First-principles data

When Rb2CdI2Cl2 (I4/mmm) is calculated with DFT (PBEsol) (remark: doubtful: the cell and its end members may not have kept one structure), the enthalpy of mixing ΔH_mix from the I4/mmm end members Rb2CdCl4 and Rb2CdI4 is -33.82 meV atom⁻¹.